DFT results

Q: What does r²SCAN give for Al2CuY [Cmcm]?
A: The principal EFG component V_zz at the Y site is 3.64 ×10²¹ V/m², the η of the EFG at Y is 0.33, the principal EFG component V_zz at the Cu site is 1.23 ×10²¹ V/m², the η of the EFG at Cu is 0.60, the abs(C_Q) for Cu is 6.54 MHz and the highest-frequency Cu NQR line is 3.46 MHz.

Q: What does r²SCAN give for Sc3Hf2Sb3 [P63/mcm]?
A: The principal EFG component V_zz at the Sc site is -1.95 ×10²¹ V/m², the η of the EFG at Sc is 0.28, the abs(C_Q) for Sc is 10.4 MHz, the highest-frequency Sc NQR line is 2.20 MHz, the principal EFG component V_zz at the Hf site is -5.18 ×10²¹ V/m² and the η of the EFG at Hf is 0.00.